| compound | space group | case | theory | remark | enthalpy of formation [eV/atom] |
|---|---|---|---|---|---|
| ThCr2Si2-type Ni2LaAs2 | - | - | PBEsol | - | -0.9 |
| copper aluminum gallium oxide Cu2AlGaO4 | P312 | - | MACE-MPA-0 (machine-learned potential) | - | -1.8 |
| magnesium zinc chloride MgZnCl4 | P2/m | - | PBEsol+D3 | - | -1.7 |
| hafnium zirconium bismuth bromide HfZrBi2Br2 | - | 2D sheet | PBEsol | - | -0.7 |
| AlInAsSb | P3m1 | - | rSCAN | - | -0.3 |
| intermetallic FePt3Co2 | Pmmm | - | MACE-MPA-0 (machine-learned potential) | - | -0.1 |
| intermetallic HoV4FeSn7 | Imm2 | - | PBE | - | -0.1 |
| ReK2F4Cl2 | P4/mmm | - | vdW-DF-cx | doubtful: it includes the strain energy of another functional's geometry | -1.7 |
| Cd2SeTe | R3m | - | PBE+D3(BJ) | doubtful: it includes the strain energy of another functional's geometry | -0.4 |
| hafnium vanadium niobium nitride Hf2VNb3N6 | P3m1 | - | MACE-MPA-0 (machine-learned potential) | - | -1.2 |
| intermetallic V3Cr3Ga2 | Pmm2 | - | r2SCAN | doubtful: it includes the strain energy of another functional's geometry | 0.0 |
| yttrium cadmium indium oxide YCd2InO5 | P63/mmc | - | PBEsol | - | -1.9 |